compound & space group & theory & formation enthalpy [eV/atom] \\
\hline
ordered Li$_{9}$Si$_{3.5}$Ge$_{0.5}$ & P3m1 & GGA-PBE & -0.26 \\
Ti$_{2}$C & R$\bar{3}$m & GGA-PBE & -0.68 \\
Cd8SSeTe6 & Pmm2 & r²SCAN & -0.60 \\
Zr$_{2}$O$_{2}$TeS & P2$_{1}$ & LDA & -2.50 \\